Calculated properties

low-density a-InGaZnO4 (ρ = 4.75 g/cm³), O atom (bonded to 1 In, 1 Ga and 1 Zn at 1.84 to 2.09 Å) (the lower in coupling of 2 such), defect-free, melt-quenched sample 2
functional: HSE06 on r²SCAN geometries
remark: such values missed their lab check; a learned potential made the glass
¹⁷O quadrupolar coupling constant C_Q: -3.66 MHz